Calculated properties

Within r2SCAN, Sc4Ir2Cu (space group R-3m) is found to have a bulk modulus of 121 GPa.
Ba2Mg3Ge4 (space group C2/m) was studied in r2SCAN, where its bulk modulus equals 47 GPa.
Within r²SCAN+U, Cu2NiSiO5 (space group C2/m) is found to have a bulk modulus of 132 GPa.
ScTi3S6 (space group P-1) was studied in r2SCAN, where its bulk modulus equals 66 GPa.
Within r2SCAN, WMnFeGa (space group F-43m) is found to have a bulk modulus of 170 GPa.
Within r²SCAN+U, Na2VOF4 (space group C2/c) is found to have a bulk modulus of 45 GPa.
Within r²SCAN+rVV10, FrICl6 (space group R-3m) is found to have a bulk modulus of 14 GPa.
Within r²SCAN+rVV10, CaCo (space group R-3m) is found to have a bulk modulus of 36 GPa.
Within r2SCAN, barium selenite (BaSeO3) (space group Pnma) is found to have a bulk modulus of 49 GPa.
Within r2SCAN, Hf2FeIn (space group P4/mmm) is found to have a bulk modulus of 120 GPa.
Within r2SCAN, Co2Pt3Zn (space group P4/mmm) is found to have a bulk modulus of 218 GPa.
Within r2SCAN, Nb5Pt3 (space group Cmmm) is found to have a bulk modulus of 222 GPa.
Within r2SCAN, Sc3PdAl3Sn2 (space group P-62m) is found to have a bulk modulus of 93 GPa.
Ba2Mg2Ga (space group C2/c) was studied in r2SCAN, where its bulk modulus equals 23 GPa.
barium sulfite (BaSO3) (space group Pm) was studied in r2SCAN, where its bulk modulus equals 52 GPa.
monoclinic celsian barium aluminosilicate was studied in r2SCAN, where its bulk modulus equals 91 GPa.
Y2Rh3Ir2B4 (space group Fmmm) was studied in r2SCAN, where its bulk modulus equals 210 GPa.
Within r2SCAN, Ca3MnN3 (space group Cmcm) is found to have a bulk modulus of 95 GPa.
Within r2SCAN, Pd5Zn2Si (space group Pbam) is found to have a bulk modulus of 168 GPa.
Within r2SCAN, Y2MgGa9 (space group P4/mmm) is found to have a bulk modulus of 68 GPa.
Mn2Ta2O7 (space group C2/m) was studied in r²SCAN+U, where its bulk modulus equals 105 GPa.
LaY3Pt2 (space group Pmc21) was studied in r2SCAN, where its bulk modulus equals 68 GPa.
Mn2B3 (space group Cmcm) was studied in r2SCAN, where its bulk modulus equals 171 GPa.
Rb2UO2S2 (space group C2/m) was studied in r²SCAN+rVV10, where its bulk modulus equals 33 GPa.